formula, symmetry, system, functional, remark, formation enthalpy [eV]
Ga2Al2P3As, C2, "neutral Al vacancy defect, 32-atom supercell, referenced to the pure elements", PET-OMat-S (machine-learned potential), -, 4.4
SnTaNbO6, Cm, "neutral O vacancy defect (site 5 of 6), 27-atom supercell, referenced to the pure elements", r²SCAN, -, 5.9
YRuZn2, I4/mmm, "neutral Y on the Zn site, 32-atom supercell, referenced to the pure elements", HSE06, doubtful: it includes the strain energy of another functional's geometry, 1.5
In4GaAl3N8, Cm, "neutral N vacancy (site 6 of 8), 32-atom cell, from the pure elements", HSE06, doubtful: it includes the strain energy of another functional's geometry, 1.9
CsICl6, R-3m, "neutral Cs vacancy defect, 32-atom supercell, referenced to the pure elements", r²SCAN, -, 5.9
Ta2NbN3, P6_3/mmc, "neutral Nb vacancy defect, 48-atom supercell, referenced to the pure elements", r²SCAN, -, 2.8
BaPbOsO6, P312, "neutral interstitial Xe, 27-atom supercell, referenced to the pure elements", HSE06, -, 2.2
Ti6Cr2C3N5, P1, "neutral C vacancy defect (site 1 of 3), 32-atom supercell, referenced to the pure elements", r²SCAN+rVV10, doubtful: it includes the strain energy of another functional's geometry, 1.3
MgHg3Zn2Te6, P3m1, "neutral interstitial Hg, 36-atom supercell, referenced to the pure elements", PET-MAD-S 1.6+D3(BJ) (machine-learned potential), -, 1.6
MnFe5Co6, Immm, "neutral Fe vacancy defect (site 2 of 3), 24-atom supercell, referenced to the pure elements", PBEsol, -, 2.1
YScGe2O7, C2, "neutral O vacancy defect (site 2 of 4), 33-atom supercell, referenced to the pure elements", PBEsol, -, 4.0
InGa4AsSb4, Cm, "neutral interstitial As, 30-atom supercell, referenced to the pure elements", PBEsol, -, 2.4
Pt3NiCuAl3, R3, "neutral Al vacancy defect, 32-atom supercell, referenced to the pure elements", r²SCAN, -, 2.7
CsMg2Zn2As3, Pmmm, "neutral interstitial He, 32-atom supercell, referenced to the pure elements", mBEEF, doubtful: it includes the strain energy of another functional's geometry, 0.7
MgPb3S3Se, R3m, "neutral Pb vacancy defect (site 2 of 3), 32-atom supercell, referenced to the pure elements", LAK, doubtful: it includes the strain energy of another functional's geometry, 2.4
Si5C3, I-42m, "neutral C on the Si site (4-fold site), 32-atom host supercell, C-rich regime", r²SCAN, -, -1.6
Au8CuIn2, Immm, "neutral In on the Au site (12-fold site), 33-atom supercell, referenced to the pure elements", r²SCAN, -, -0.2
Nb14MoIn, P4/mmm, "neutral Nb vacancy defect (site 5 of 5), 32-atom supercell, referenced to the pure elements", HSE06, doubtful: it includes the strain energy of another functional's geometry, 3.1
Ta5Mo4Fe, P4/mmm, "neutral Ta vacancy defect (site 1 of 3), 40-atom supercell, referenced to the pure elements", PBEsol, -, 4.9
Pd2Ag5, C2/m, "neutral Ag vacancy defect (site 3 of 3), 28-atom host supercell, Ag-rich regime", HSE06, doubtful: it includes the strain energy of another functional's geometry, 1.0
Sc3Rh4Ga, R-3m, "neutral Ga on the Sc site (14-fold site), 32-atom supercell, referenced to the pure elements", SevenNet-l3i5 (machine-learned potential), -, 0.8
SrCr2As2, I4/mmm, "neutral Cr on the As site, 25-atom supercell, referenced to the pure elements", PET-OMat-S (machine-learned potential), not the ground state, 2.8
V2W, Fd-3m, "neutral V vacancy, 24-atom cell, W-rich", MACE-MPA-0 (machine-learned potential), -, 2.5
Pd5Au2Ag, Pbam, "neutral Pd vacancy defect (site 2 of 3), 32-atom supercell, referenced to the pure elements", MS-B86bl, doubtful: it includes the strain energy of another functional's geometry, 1.3